## α-cristobalite SiO₂(101) slab with single (Q3) silanols at a coverage of 4.9 nm⁻², Br atom (bonded to Ta; Br-Ta 2.40 Å) of intact adsorbed TaBr5, coverage 0.61 per nm²
r²SCAN on r²SCAN+rVV10 geometries results
Bader charge of Br (ground state): -0.40 e
Bader charge of Br (with the core hole, counting its charge): 0.17 e
adsorbate's gain of Bader electrons with the core hole (which overstates the charge transfer): 0.10

## one additional Br atom incorporated in an amorphous Ta₃₆Si₁₄N₅₀ matrix, in one cell, at the highest saddle of the easiest endless path, with nearby atoms Si 2.30, Ta 2.48, N 2.53, Ta 2.60, N 2.63, Ta 2.70, Ta 3.01 Å away
DFT-r2SCAN results
remark: a learned potential made the glass
Bader charge of Br: -0.82 e
rough partial volume of Br: 14.3 Å³
largest displacement of a host atom (one of N): 0.80 Å